Simulation summary

According to B2GP-PLYP-D3(BJ)//ωB97X-D3(BJ), the gas-phase dissociation SiCl(NMe2)2 → SiCl(NMe2) + NMe2 (remark: not checked against measurements) has a bond dissociation energy D_0 of 1.96 eV.